Simulation summary

At the r²SCAN level, B at the Σ3 (111)[1-10] symmetric tilt grain boundary in bcc Mo (1.45 solute atoms per nm²) (remark: this method missed its lab check) shows a min. E_seg, E(most stable segregation site) − E(most stable site in bulk Mo) of -2.84 eV.